[PBEsol] GaHf₂ [I4/mmm]: Debye temperature from elastic constants = 245.7 K
[PBEsol] ZnNiIrSr [R3m]: Debye temperature from elastic constants = 244.5 K
[optPBE-vdW] AlZn₂AuTe₄ [I-42m]: Debye temperature from elastic constants = 193.2 K
[PBEsol] CsKSe [R-3m]: Debye temperature from elastic constants = 136.5 K